{"compound": "Si dangling bond (backed by three O) with As in place of the Si near the interface of SiO2 on Si0.75Ge0.25(001) strained to Si", "system": "3.6 Å into the amorphous SiO2 from interface 2", "method": "HISS", "remark": "one site in one model; not checked against measurements", "passivation reaction energy (negative if exothermic) exchanging atoms with grey As and Si (Fermi level at mid-gap of Si0.75Ge0.25) [eV]": 1.99}